Calculated properties

## clean amorphous InGaZnO4 surface, surface Zn atom (bonded to 3 O, and to N of the adsorbate; 1.2 Å below the adsorbate-free surface's top heavy atom) beside reacted Ti(NMe2)4 (split into C6H18N3Ti (on O and Zn) and C2H6N (on Ga)), coverage = 0.86/nm2
r2SCAN ΔSCF on r2SCAN+rVV10 geometries results
remark: its lab check passed, but had no case like this; one small patch, and a learned potential made the glass; its calibration, in a metal, may not carry over; other products may be lower
Zn 2p3/2 BE (vs. E_vac of the adsorbate-free surface, one-point calibration to experiment): 1027.46 eV

## hydroxylated wurtzite ZnO(0001), with 5.6 bridging OH per nm², surface Zn atom (bonded to 3 O; 1.6 Å below the adsorbate-free surface's top heavy atom; one of 2 alike) beside intact adsorbed aniline, coverage 0.92 per nm²
HSE06 ΔSCF on r2SCAN+rVV10 geometries results
remark: the slab has an unscreened polarization field; the slab's own field lowers the top's lines by roughly 0.2 eV against the substrate's; its calibration, in a metal, may not carry over; a bond of the surface opens
Zn 2p3/2 BE (vs. E_vac of the adsorbate-free surface, one-point calibration to experiment): 1024.86 eV